DFT results

We ran r²SCAN on HSE06 geometries on a defect pair of W incorporated on the Hf sublattice and Sc incorporated on the Hf sublattice in m-HfO2 (charge 0, spin 1/2, about C1 symmetry, nucleus: O with 1 W at 1.90 Å, 1 Hf at 2.10 Å and 1 Sc at 2.26 Å, 1.9 Å from the atom with the most spin) and found that its ¹⁷O quadrupole coupling constant is -2.50 MHz and its spin-up minus spin-down electron count in the atom's Voronoi cell is 0.032 electrons.